r2SCAN+rVV10 gives the Zr₃MnAl₃Si₂ (10-10) surface (P-62m, hexagonal) (17.0 Å film) a workfunction of 3.7 eV.

r²SCAN gives a (110)-oriented slab of LaZrPd₂ (about 7 Å thick (on the ordered crystal's own axes)) a workfunction of 3.0 eV.

PBEsol gives the Ga₂V₂O₇ (110) surface (C2/m, monoclinic) (14.6 Å film) a workfunction of 4.5 eV.

GAM gives a (0001) film of Fe2Co2Ge (about 12 Å thick (on the ordered crystal's own axes), with Ni for the outermost Fe) a workfunction of 4.2 eV.

r2SCAN+D3(BJ) gives a freestanding sheet of TaSnSSe₃ (Pm, monoclinic) (1 layer) (remark: doubtful) a workfunction of 5.3 eV.

LDA gives the ZrNb₂N (101) surface (P4/nmm, tetragonal) (9.4 Å film) a workfunction of 3.4 eV.

HSE12s predicts that the TiVCrMn (110) surface (P4mm, tetragonal) (8.2 Å film) has a workfunction of 4.8 eV.

HISS gives the AuBi₂Sb (10-10) surface (R-3m, rhombohedral) (7.4 Å film) (remark: doubtful) a workfunction of 4.4 eV.

PBEsol gives the Ba₂IrO₃ (010) surface (Immm, orthorhombic) (4.0 Å film) (remark: doubtful) a workfunction of 1.7 eV.

PBEsol predicts that the Ca₆Pt₅Au (001) surface (Immm, orthorhombic) (7.3 Å film) has a workfunction of 3.2 eV.

HSE06 gives the Sc₂TiB₆ (10-10) surface (P6/mmm, hexagonal) (4.6 Å film) a workfunction of 4.1 eV.

PBEsol predicts that a (110)-oriented slab of platinum silicide (about 8 Å thick, with Al for the outermost Si) has a workfunction of 4.5 eV.

HSE03+SOC gives the (110) surface of AuAl (I4/mcm) (12.3 Å film) a workfunction of 4.3 eV.

r²SCAN gives the Mg₂InBi (100) surface (Pmmn, orthorhombic) (13.3 Å film) (remark: doubtful: the cells may differ in a second way, such as a distortion that only some of them made, so their differences needn't come from the stated change) a workfunction of 3.8 eV.

LDA gives the La₂Sb (101) surface (P4/nmm, tetragonal) (16.4 Å film) a workfunction of 2.7 eV.

PBEsol gives the SrMgGe (100) surface (Pnma, orthorhombic) (3.9 Å film) (remark: doubtful) a workfunction of 3.1 eV.

HSE12 gives the Au₄In₂Sb (11-20) surface (R-3m, rhombohedral) (9.0 Å film) a workfunction of 4.2 eV.

HISS gives the Ti₈Ir₂Ga (110) surface (C2/m, monoclinic) (8.2 Å film) a workfunction of 3.5 eV.

PBEsol predicts that the (100) surface of YFeB (P4/nmm) (7.0 Å film) has a workfunction of 3.8 eV.

HISS predicts that a (10-10)-oriented slab of Sc₂InN (about 14 Å thick (on the ordered crystal's own axes), with Tl for the outermost In) has a workfunction of 3.4 eV.

PBEsol gives the Hf₄ZrCu (110) surface (P4/mmm, tetragonal) (8.8 Å film) a workfunction of 4.0 eV.

HSEsol predicts that a (100)-oriented slab of VTaC₂ (about 13 Å thick) has a workfunction of 3.9 eV.

PBEsol predicts that a freestanding sheet of HfTi₂VSe₈ has a workfunction of 5.4 eV.

rMS-RPBEl predicts that the (100) surface of WSi2C3 (I-4m2) (9.3 Å film) has a workfunction of 4.9 eV.